First-principles data

crystal  system  functional  remark  smallest-magnitude principal component of the technetium-99 hyperfine interaction [MHz]  ⁹⁹Tc HFC tensor principal component (intermediate in magnitude) [MHz]  ⁹⁹Tc hyperfine A-tensor eigenvalue with the largest absolute value [MHz]  core spin-polarization term in the contact hyperfine coupling of technetium-99 [MHz]
rutile (titania)  titanium-site technetium, charge +1, spin 1, about C2 symmetry, nucleus: Tc with 6 O at 1.85 to 2.04 Å, part of the defect and with the most spin  HSE06  transition-metal guests' couplings missed their lab check; the orbital term is left out, and may be large  -200  -392  -401  -81.1